formula & symmetry & theory & V/N [Å³/atom] \\
\hline
CrNi & P4/mmm & r²SCAN & 11.7 \\